First-principles data

Calculations on VRe [Pm-3m] with LDA (remark: doubtful: it includes the strain energy of another functional's geometry) yield an energy relative to the Imma structure of -34.02 meV/atom.